First-principles data

With rev-vdW-DF2, we obtain for a single indium adatom on a bare GaN(10-10) surface (remark: the same calculation in r2SCAN+rVV10 missed its lab check on metal adatoms) an Ead, free-atom reference (negative for exothermic adsorption) of -2.147 eV.
Calculations on one Zn atom on free-standing monolayer 1T-TiS2 with one S vacancy in the upper face (where it lands from above) with r2SCAN+rVV10 yield a q_Bader(Zn) of 0.17 e, a Hirshfeld magnetic moment of Zn of 0.01 μ_B, a total magnetization of 1.97 μ_B and a nearest-neighbor Zn–Ti distance of 2.87 Å.
Calculations on the reaction Zr* + 4 F* + 4 HBr(g) → ZrBr4(g) + 4 HF(g) at the added Zr atom (originally bonded to 6 F) on β-ZrF4(100) plus one ZrF4 formula unit (1.54 nm² supercell) with rev-vdW-DF2//r2SCAN+rVV10 (remark: r2SCAN+rVV10 missed its lab check on which materials etch) yield an overall reaction energy per atom removed of 2.19 eV.
Calculations on a P atom (bonded to 3 H, and to Al of the surface) of intact adsorbed PH3 on AlN(0001), with three F for every four top Al atoms (coverage 1.00 per nm²) with r2SCAN on r2SCAN+rVV10 geometries (remark: the slab has an unscreened polarization field; a bond of the surface opens) yield a net Bader charge of the phosphorus atom in the ground state of 1.35 e, a final-state Bader charge of P, including the core-hole charge of 0.07 e and a Bader electrons gained by the adsorbate upon core-hole creation (overestimates the charge transfer) of 0.20.
With GGA-PBEsol, we obtain for the band of the Si-H stretch of SiH bonded to three Si (one mode per cell) at the reacting site after the step GeH3CH3(g) → GeH2CH3* + H* (at the two atoms of one dimer (bare Si and bare Si)) on clean 2×1-reconstructed Si(001) surface (2.4 nm² surface cell) (remark: the product may have lower forms) an ω_harm of 2087 cm^-1.
With optB88-vdW on rev-vdW-DF2 geometries, we obtain for an ordered monolayer of the phosphonic acid C6H2F5O3P (R-PO(OH)2 → RPO3H* + ½ H2, R = pentafluorophenyl) on bare TiN(100) (remark: this kind of calculation missed its lab check) a grafting density σ with minimum energy per molecule (σ = 2.8, 3.2 or 3.74) of 3.74 molecules/nm².
With rev-vdW-DF2//r2SCAN+rVV10, we obtain for the etch step *WCl2 + *Cl → WCl3(g) (the W is an adatom, and takes Cl from the terrace) on W(110) + 0.9 Cl nm⁻² (terrace) (1.13 nm² supercell) (remark: not checked against measurements; a higher saddle may lie on the way; its electronic state is in doubt) an activation energy of the reverse reaction, measured from the adsorbed products of 0.42 eV.
With ωB97M-V//ωB97X-D3(BJ), we obtain for the gas-phase formation of Al(CH3)(OH)2 and CH4 from Al(CH3)2(OH) and H2O by protonolysis (remark: this method missed its lab check on activation energies) an activation enthalpy at 298 K relative to the separated reactants on the singlet surface of -9.1 kJ/mol.
Calculations on Cp adsorbed on Al/Cu-terminated θ-CuAl2(101) with optB88-vdW//rev-vdW-DF2 (remark: the same calculation in rev-vdW-DF2 missed its lab check) yield a reaction energy of formation from gaseous CH4 and gaseous H2 of 5.15 eV.
With ωB97M-V/SMD//B3LYP-D4, we obtain for the third transition state in the aqueous cleavage of the Ge-O bond of Ge(OH)3-OSiH3 (a cluster model of SiGe's oxide) by H3PO4 (4 further explicit waters, etchant at 1 mol/L, associative path; at this point: Ge-O breaks) a Ge-O WBO (bond to leaving group) of 0.17, a charge of the central Ge in Knizia's intrinsic atomic orbital scheme of 1.77 e and an intrinsic atomic orbital (IAO) charge of the departing oxygen of -0.89 e.
With r2SCAN+rVV10 on rescaled rev-vdW-DF2 geometries, we obtain for O at a subsurface interstitial site of Ir(100) (1.7 O/nm², most stable site at a depth of 2.15–4.3 Å) (remark: the same calculation in rev-vdW-DF2 missed its lab check on pure metals; the real surface reconstructs, unlike this one) an absorption energy E_abs (O from gaseous H2O minus H2, negative values exothermic) of 4.52 eV and a ΔE vs. O(ads) of 4.10 eV.
With finite-field PBEsol, we obtain for those unreacted Ge-H bonds that were held in place (9 per cell) around the step AsH3(g) → AsH2* + H* (at two bonded surface atoms (bare Ge and bare Ge)) on otherwise H-covered Ge(110) (1.4 nm² cell) (remark: not checked against measurements; each bond is taken as a local mode) a total IR intensity of their stretching modes before the reaction step (electric field normal to the surface) of 133 km/mol.